At the r2SCAN+SOC level, Hf2Ta2GaSi (C2) shows a density of states within about 0.4 eV of the Fermi level of 0.453 states/eV per atom.
According to r2SCAN+SOC, the In(Zr) defect in WC-type ZrTe (1 in 18) has a density of states within about 0.4 eV of the Fermi level of 0.314 states/eV per atom.
At the LDA level, Sb substituting for Te (site 1 of 2) in SnTe2 (P63mc) (1 in 16) shows a density of states within about 0.4 eV of the Fermi level of 0.523 states/eV per atom.
According to HSE, Mo-site vanadium in TiMoAl₄ (I4̄m2) (1 in 4) has a density of states within about 0.4 eV of the Fermi level of 0.371 states/eV per atom.
According to HSE, the neutral V(W) defect in TiWMo₂Si₈ (P4/mmm) (48-atom cell) has a density of states within about 0.4 eV of the Fermi level of 0.200 states/eV per atom.
According to LDA, a neutral Cd interstitial in Cs2KCdF6 (C2/m) (30-atom cell) has a density of states within about 0.4 eV of the Fermi level of 0.382 states/eV per atom.
At the GGA-PBEsol level, WPt₂Cu (Cmmm) shows a density of states within about 0.4 eV of the Fermi level of 0.489 states/eV per atom.
At the r²SCAN level, the Cu(Pd) defect in HfCoPdIn (F4̄3m) (1 in 8) shows a density of states within about 0.4 eV of the Fermi level of 0.349 states/eV per atom, a net spin moment of the cell of 13.44 μB and a largest spin moment on one atom of 1.670 μB.
According to r²SCAN, the Sc(Ir) defect in IrO₂ (P4₂/mnm) (1 in 8) has a density of states within about 0.4 eV of the Fermi level of 0.462 states/eV per atom.
According to LDA, the Te(S) defect in CaAg₂GaS₄ (I4̄2m) (1 in 16) has a density of states within about 0.4 eV of the Fermi level of 0.227 states/eV per atom.
According to HSEsol, the Ag(Cu) defect in Pd₅CuIn₂ (Pbam) (1 in 4) has a density of states within about 0.4 eV of the Fermi level of 0.235 states/eV per atom.
According to BEEF-vdW, the neutral Cu(Ag) defect (next to 6 Ag, 2 Al and 4 Cu) in Ag₂CuAl₂ (Imm2) (35-atom cell) has a density of states within about 0.4 eV of the Fermi level of 0.307 states/eV per atom.
According to HISS, the neutral Pd(Mg) defect in MgPd₄In₃ (I4/mmm) (32-atom cell) has a density of states within about 0.4 eV of the Fermi level of 0.272 states/eV per atom.
According to HSE, the neutral V(Ca) defect in Ca₂CoIn₈ (P4/mmm) (33-atom cell) has a density of states within about 0.4 eV of the Fermi level of 0.368 states/eV per atom.
According to r²SCAN, Ta₄Co₇IrAl₄ (Amm2) (middle pair) has a density of states within about 0.4 eV of the Fermi level of 0.207 states/eV per atom, a spin polarisation near the Fermi level of 98.54 %, a net spin moment of the cell of 16 μB, a largest spin moment on one atom of 1.342 μB and an interaction energy of the pair (negative for attraction) of -0.038 eV.
At the HSE level, the neutral V(Ir) defect in YIrAsO (P4/nmm) (32-atom cell) shows a density of states within about 0.4 eV of the Fermi level of 0.243 states/eV per atom.